{"formula": "SnWSSe3", "sg": "#6", "xc": "r²SCAN+SOC", "average DOS within approximately ±0.2 eV of the Fermi level [states/eV per atom]": 0.236}
{"formula": "In2Au4SbP", "sg": "#139", "xc": "SCAN+rVV10", "remark": "doubtful", "average DOS within approximately ±0.2 eV of the Fermi level [states/eV per atom]": 0.421}
{"formula": "CV2", "sg": "P-3m1", "case": "+2% biaxial strain in the (11-20) plane", "xc": "v2-sregTM", "remark": "doubtful: the average over energy may be far from the value at the Fermi level itself, and can even change the other way", "average DOS within approximately ±0.2 eV of the Fermi level [states/eV per atom]": 0.436}
{"formula": "Mn5Ir4", "sg": "I4/mmm", "xc": "HSE12s", "remark": "not the ground state", "average DOS within approximately ±0.2 eV of the Fermi level [states/eV per atom]": 0.565, "spin polarisation of the electronic states near the Fermi level [%]": 15.57, "max. atomic spin moment ms [μ_B]": 4.457}
{"formula": "MnGaAl3", "sg": "#74", "case": "spin polarisation off", "xc": "DFT-r2SCAN", "average DOS within approximately ±0.2 eV of the Fermi level [states/eV per atom]": 0.496, "energy referenced to the solution from a ferromagnetic initial guess [meV per Mn atom]": 168.8}
{"formula": "Mn3FeV2Al2", "sg": "#69", "xc": "DFT-PBEsol", "remark": "doubtful", "average DOS within approximately ±0.2 eV of the Fermi level [states/eV per atom]": 0.720, "spin polarisation of the electronic states near the Fermi level [%]": -80.21, "Hill shear modulus [GPa]": 121.3, "Young's modulus E in the Hill approximation [GPa]": 305.2, "max. atomic spin moment ms [μ_B]": 1.282, "Voigt-Reuss-Hill Poisson ratio ν_VRH": 0.258}
{"formula": "TiCu2Al", "sg": "P63/mmc", "case": "+1.5% biaxial strain in the (0001) plane, other dimensions held", "xc": "DFT-HSE06", "average DOS within approximately ±0.2 eV of the Fermi level [states/eV per atom]": 0.251}
{"formula": "Ru7Pt", "sg": "#42", "case": "-1% [010] uniaxial strain", "xc": "WC", "average DOS within approximately ±0.2 eV of the Fermi level [states/eV per atom]": 0.876}
{"formula": "NbPt2Se6", "sg": "C2/m", "xc": "HSE06+D3(BJ)", "average DOS within approximately ±0.2 eV of the Fermi level [states/eV per atom]": 0.240}
{"formula": "C40 WAl2", "case": "under an applied pressure of 6 GPa", "xc": "LAK", "average DOS within approximately ±0.2 eV of the Fermi level [states/eV per atom]": 0.677}
{"formula": "IrCo5", "sg": "#12", "xc": "DFT (LDA)", "average DOS within approximately ±0.2 eV of the Fermi level [states/eV per atom]": 1.506, "spin polarisation of the electronic states near the Fermi level [%]": -21.57, "max. atomic spin moment ms [μ_B]": 1.673}
{"formula": "Co2PdSi2", "sg": "#127", "xc": "TASK", "average DOS within approximately ±0.2 eV of the Fermi level [states/eV per atom]": 0.486}
{"formula": "MoNi4", "sg": "I4/m", "case": "+2% biaxial strain in the (110) plane, other dimensions held", "xc": "DFT (LDA)", "average DOS within approximately ±0.2 eV of the Fermi level [states/eV per atom]": 1.095}
{"formula": "Sc2GeSe", "sg": "Cmcm", "xc": "SOGGA11", "average DOS within approximately ±0.2 eV of the Fermi level [states/eV per atom]": 0.516}
{"formula": "VHfS4", "sg": "#82", "xc": "BEEF-vdW", "average DOS within approximately ±0.2 eV of the Fermi level [states/eV per atom]": 0.514, "spin polarisation of the electronic states near the Fermi level [%]": 99.99, "max. atomic spin moment ms [μ_B]": 0.953}
{"formula": "Sr2PtAl", "sg": "R3m", "xc": "DFT (LDA)", "average DOS within approximately ±0.2 eV of the Fermi level [states/eV per atom]": 0.813, "average Fermi velocity [10⁵ m/s]": 3.948}
{"formula": "Zr6AgAu", "sg": "#200", "case": "constrained to the Ti6AgAu lattice", "xc": "DFT-HSE06", "average DOS within approximately ±0.2 eV of the Fermi level [states/eV per atom]": 0.649}
{"formula": "SrNiPdSn", "sg": "#187", "xc": "DFT-PBEsol", "average DOS within approximately ±0.2 eV of the Fermi level [states/eV per atom]": 0.588}
{"formula": "Ta6FeAlGa", "sg": "#174", "case": "+1% [0001] uniaxial strain", "xc": "AM05", "average DOS within approximately ±0.2 eV of the Fermi level [states/eV per atom]": 0.582}
{"formula": "TiMnIrNi", "sg": "#131", "case": "constrained to the TiMnIrRu lattice", "xc": "DFT-HSE06", "average DOS within approximately ±0.2 eV of the Fermi level [states/eV per atom]": 0.304, "spin polarisation of the electronic states near the Fermi level [%]": 96.97, "max. atomic spin moment ms [μ_B]": 4.228}
{"formula": "Zr3NiO", "sg": "#63", "case": "+0.5% [100] uniaxial strain", "xc": "DFT-r2SCAN", "average DOS within approximately ±0.2 eV of the Fermi level [states/eV per atom]": 0.667, "strain energy [meV/atom]": 0.263, "σ_uniaxial (tensile > 0) [GPa]": 1.105}
{"formula": "CrPd5P", "sg": "#123", "xc": "OFR2", "average DOS within approximately ±0.2 eV of the Fermi level [states/eV per atom]": 0.693, "spin polarisation of the electronic states near the Fermi level [%]": 76.59, "max. atomic spin moment ms [μ_B]": 3.354}
{"formula": "DyPtPb", "sg": "#216", "case": "constrained to the DyAuPb lattice", "xc": "PBEsol+U", "average DOS within approximately ±0.2 eV of the Fermi level [states/eV per atom]": 3.275, "average Fermi velocity [10⁵ m/s]": 0.971, "spin polarisation of the electronic states near the Fermi level [%]": -70.20, "max. atomic spin moment ms [μ_B]": 4.883}
{"formula": "TaW5Ti", "sg": "#42", "xc": "GAM", "average DOS within approximately ±0.2 eV of the Fermi level [states/eV per atom]": 0.681}
{"formula": "AlSb", "sg": "#63", "xc": "DFT-r2SCAN", "remark": "doubtful: it relaxed to a cell whose proportions differ from the given one's by over 8%", "average DOS within approximately ±0.2 eV of the Fermi level [states/eV per atom]": 0.378, "average Fermi velocity [10⁵ m/s]": 7.574}
{"formula": "Nb3B4", "sg": "#71", "case": "[100] axis strained by +3.6%, remaining dimensions unchanged", "xc": "DFT-r2SCAN", "average DOS within approximately ±0.2 eV of the Fermi level [states/eV per atom]": 0.283, "strain energy [meV/atom]": 22.32, "σ_uniaxial (tensile > 0) [GPa]": 18.38}
{"formula": "PtNi2In", "sg": "I-4m2", "xc": "optB86b-vdW+SOC", "average DOS within approximately ±0.2 eV of the Fermi level [states/eV per atom]": 1.221}
{"formula": "MgSc2N", "sg": "#194", "case": "under biaxial strain of +3% in the (0001) plane, other dimensions fixed", "xc": "MS1", "average DOS within approximately ±0.2 eV of the Fermi level [states/eV per atom]": 0.910}
{"formula": "NbMoCr3C2", "sg": "#8", "xc": "r²SCAN+rVV10", "remark": "doubtful: the average over energy may be far from the value at the Fermi level itself, and can even change the other way", "average DOS within approximately ±0.2 eV of the Fermi level [states/eV per atom]": 0.574}
{"formula": "Zr2CoNi3Ge3", "sg": "Amm2", "xc": "DFT-PBEsol", "average DOS within approximately ±0.2 eV of the Fermi level [states/eV per atom]": 0.665}
{"formula": "Cu2Al", "sg": "#139", "xc": "DFT-r2SCAN", "average DOS within approximately ±0.2 eV of the Fermi level [states/eV per atom]": 0.219, "average Fermi velocity [10⁵ m/s]": 10.96, "Hill shear modulus [GPa]": 49.43, "Young's modulus E in the Hill approximation [GPa]": 133.3, "elastic constant C11 [GPa]": 164.4, "elastic constant C12 [GPa]": 153.6}
{"formula": "RuZrNbN2", "sg": "R3m", "case": "-1% uniaxial strain along [0001]", "xc": "AM05", "average DOS within approximately ±0.2 eV of the Fermi level [states/eV per atom]": 0.578}